First-principles data

- SbSO3F in P2_1/m, monoclinic: GW (G₀W₀@HSE06) calculated lowest direct band-gap energy E_dir 6.414 eV
- Ac2SeSBr2 in P-4m2, tetragonal, (001)-plane biaxial strain: +0.5%: HSE06 calculated lowest direct band-gap energy E_dir 4.159 eV